Calculations on Ag₄U₃O₁₁ [P4/mmm] with r2SCAN+U yield a magnetic moment per atom of 0.0 μB/atom.
With r²SCAN, we obtain for Gd₂CoGe₂ [C2/m] a magnetic moment per atom of 0.0 μB/atom.
With r²SCAN, we obtain for RhPtGa [Pnma] a magnetic moment per atom of 0.0 μB/atom.
Calculations on TlFe₂F₇ [Pmc2₁] with r2SCAN+U yield a magnetic moment per atom of 0.0 μB/atom.